## BiSbS3, two-dimensional crystal, +2.4% equibiaxial in-plane strain
HSE06@PBE results
remark: doubtful
electron affinity: 5.3 eV

## PtSeTe, two-dimensional crystal
PW91 results
remark: doubtful
electron affinity: 4.6 eV

## ordered In0.5Ga0.5S0.5Se0.5, two-dimensional crystal
HSE results
remark: doubtful
electron affinity: 4.0 eV

## Bi2As4Se6Te3, two-dimensional crystal
GGA-PBE results
electron affinity: 4.8 eV

## GeSb2S4, two-dimensional crystal
PBE0@PBE results
remark: doubtful
electron affinity: 4.5 eV

## W2MoS3Se3, sheet, +3% biaxial strain in its plane
PBE0@PBE results
remark: doubtful
electron affinity: 3.5 eV

## InCr3O4Cl4, two-dimensional crystal, -0.75% equibiaxial in-plane strain
GGA-PBEsol results
remark: doubtful
electron affinity: 4.5 eV

## WS2, sheet
rSCAN results
electron affinity: 4.0 eV